Calculated properties

LDA run on tetragonal RhCuAl4 (100) in I422, tetragonal, 5.9-Å-thick slab finished: average nearest-neighbour interatomic distance = 2.439 Å, film thickness (nucleus to nucleus) = 4.790 Å, smallest interatomic separation = 2.414 Å
PBEsol run on L11 CoPt in R-3m, (10-10) surface, 6.2 Å film finished: average nearest-neighbour interatomic distance = 2.470 Å, film thickness (nucleus to nucleus) = 4.979 Å, smallest interatomic separation = 2.384 Å